[mBEEF] HfTaS2Se2 (P3m1), neutral S-on-Se antisite (next to 3 Hf), 24-atom cell, from the pure elements (remark: doubtful: it includes the strain energy of another functional's geometry): energy of formation = -0.60 eV
[DFT-LDA] tetragonal CuGa4AlTe8 (P-42m, tetragonal), neutral native Te interstitial, 28-site supercell, all Δμ = 0 relative to the elemental phases (remark: doubtful: it includes the strain energy of another functional's geometry): energy of formation = 1.82 eV
[DFT (r2SCAN)] MgTi3Co4 (R-3m), neutral Ti-on-Mg antisite, 32-atom cell, from the pure elements (remark: doubtful: it includes the strain energy of another functional's geometry): energy of formation = -0.96 eV
[SevenNet-0 (machine-learned potential)] cubic LiInRh4O8 (F-43m, cubic), neutral interstitial H, 28-site supercell, all Δμ = 0 relative to the elemental phases: energy of formation = -0.08 eV
[DFT (r2SCAN)] tetragonal Pt5InBi (P4/mmm, tetragonal), neutral vacancy on the Pt sublattice (12-fold site), 28-site supercell, all Δμ = 0 relative to the elemental phases: energy of formation = 0.53 eV
[r2SCAN+SOC] tetragonal Ag15In4Bi (P4/mmm, tetragonal), neutral vacancy on the In sublattice (site 1 of 2), 40-site supercell, all Δμ = 0 relative to the elemental phases (remark: doubtful: it includes the strain energy of another functional's geometry): energy of formation = 0.84 eV
[MS0] orthorhombic MgCuAs (Pnma, orthorhombic), neutral vacancy on the Mg sublattice (9-fold site), 48-site supercell, all Δμ = 0 relative to the elemental phases (remark: doubtful: it includes the strain energy of another functional's geometry): energy of formation = 0.97 eV
[hybrid DFT (HSE06)] hexagonal CaPd6As4 (P-6m2, hexagonal), neutral vacancy on the Pd sublattice (11-fold site), 33-site supercell, all Δμ = 0 relative to the elemental phases (remark: doubtful: it includes the strain energy of another functional's geometry): energy of formation = 1.32 eV
[r2SCAN+D3(BJ)-ATM] Nb5SnGe2 (Fmmm), neutral Nb-on-Sn antisite, 32-atom cell, from the pure elements: energy of formation = 2.22 eV
[PET-MAD-S 1.6 (machine-learned potential)] triclinic Ge3SSeTe (P1, triclinic), neutral vacancy on the S sublattice (site 1 of 2), 36-site supercell, all Δμ = 0 relative to the elemental phases: energy of formation = 2.06 eV
[DFT (r2SCAN)] CoAg2CuSn4 (P2/m), neutral Co-on-Ag antisite (next to 2 Co and 6 Sn), 32-atom cell, from the pure elements: energy of formation = 0.26 eV
[DFT-LDA] Sc2Pt4ZnSi3 (P-4m2), neutral Pt interstitial, 30-atom cell, from the pure elements (remark: doubtful: it includes the strain energy of another functional's geometry): energy of formation = -0.23 eV
[hybrid DFT (HSE06)] monoclinic Sr2Pt4Si3 (C2, monoclinic), neutral vacancy on the Pt sublattice (4-fold site), 36-site supercell, all Δμ = 0 relative to the elemental phases (remark: doubtful: it includes the strain energy of another functional's geometry): energy of formation = 1.99 eV
[PET-MAD-S 1.6 (machine-learned potential)] tetragonal TiRu6Al5 (I4/mmm, tetragonal), neutral Al on the Ru site (next to 6 Al and 2 Ti), 24-site supercell, all Δμ = 0 relative to the elemental phases: energy of formation = 0.12 eV
[OFR2] tetragonal BaSrCu2S2F2 (P4mm, tetragonal), neutral vacancy on the F sublattice, 32-site supercell, all Δμ = 0 relative to the elemental phases (remark: doubtful: it includes the strain energy of another functional's geometry): energy of formation = 6.22 eV
[r2SCAN+rVV10] monoclinic Ta3WS7Se (Cm, monoclinic), neutral interstitial N, 36-site supercell, all Δμ = 0 relative to the elemental phases: energy of formation = 1.38 eV
[DFT-LDA] monoclinic Sc6BSe5 (C2/m, monoclinic), neutral native Se interstitial, 36-site supercell, all Δμ = 0 relative to the elemental phases (remark: doubtful: it includes the strain energy of another functional's geometry): energy of formation = 1.18 eV
[r2SCAN+rVV10] cubic Mn2FeAl (F-43m, cubic), neutral vacancy on the Al sublattice, 32-site supercell, all Δμ = 0 relative to the elemental phases: energy of formation = 2.57 eV
[DFT (r2SCAN)] tetragonal Hf3Ru4Fe (P4/mmm, tetragonal), neutral vacancy on the Fe sublattice, 32-site supercell, all Δμ = 0 relative to the elemental phases: energy of formation = 2.94 eV
[r2SCAN+SOC] triclinic Zr2Cu2P3 (P-1, triclinic), neutral P on the Cu site (4-fold site), 28-site supercell, all Δμ = 0 relative to the elemental phases (remark: doubtful: it includes the strain energy of another functional's geometry): energy of formation = 2.22 eV
[SOGGA] orthorhombic YRh2NiSi2 (Imma, orthorhombic), neutral vacancy on the Y sublattice, 36-site supercell, all Δμ = 0 relative to the elemental phases (remark: doubtful: it includes the strain energy of another functional's geometry): energy of formation = 4.20 eV
[r2SCAN-L] tetragonal Y2Ni4Ge3Si (P-4m2, tetragonal), neutral Ge on the Ni site (site 1 of 3), 30-site supercell, all Δμ = 0 relative to the elemental phases (remark: doubtful: it includes the strain energy of another functional's geometry): energy of formation = 1.08 eV
[hybrid DFT (HSE06)] monoclinic Au4Ag7Sb (C2/m, monoclinic), neutral vacancy on the Ag sublattice (site 1 of 4), 36-site supercell, all Δμ = 0 relative to the elemental phases (remark: doubtful: it includes the strain energy of another functional's geometry): energy of formation = 0.82 eV
[r2SCAN+rVV10] orthorhombic Mn2FeGe3 (Cmmm, orthorhombic), neutral Ge on the Fe site, 36-site supercell, all Δμ = 0 relative to the elemental phases: energy of formation = 2.27 eV